Simulation summary

Crystal & Symmetry & Method & Mean phonon frequency (Sm) [cm-1] & Mean phonon frequency (O) [cm-1] \\
\hline
Sm2O3 & C2/m & r2SCAN meta-GGA & 143 & 381 \\